- α-cristobalite SiO<sub>2</sub>(101) surface with 4.9 single silanol groups per nm², band of the Si-O stretch of OH bonded to In and Si (mixed with the motion of the slab's own bonds; one mode per cell) at the reacting site before the step In-O-H* + HfCl4 → In-O-HfCl3* + HCl (earlier: InMe3 binds at O-H and loses Me as CH4, then H2O replaces the grafted group's Me with OH, releasing CH4 (twice)), lateral cell size 1.6 nm²: GGA-PBEsol (remark: not checked against measurements; rough, from few k-points) IR band intensity per simulation cell (sum over both field directions parallel to the surface) 370 km/mol
- clean Si(001)-2×1, with its top two layers of Ge, band of the bend of GeH bonded to three Ge (2 modes per cell) at the reacting site after the step AsH3(g) → AsH2* + H* (at the two atoms of one dimer (bare Ge and bare Ge)), lateral cell size 2.4 nm²: r2SCAN+rVV10 (remark: not checked against measurements; the product may have lower forms) per-cell infrared absorption intensity for light polarized normal to the surface 0.7 km/mol
- β-Si<sub>3</sub>N<sub>4</sub>(0001) with 6.0 NH<sub>2</sub>/nm² and 6.0 NH/nm², band of the rock of CH3 bonded to N (the 2nd highest in wavenumber of 3 such; one mode per cell) at the reacting site after the step N-H* + Mo(NtBu)2(NMe2)2 → N-Mo(NtBu)2(NMe2)* + HNMe2, lateral cell size 1.5 nm²: rev-vdW-DF2 (remark: not checked against measurements; the product may have lower forms) per-cell infrared absorption intensity for light polarized normal to the surface 2.8 km/mol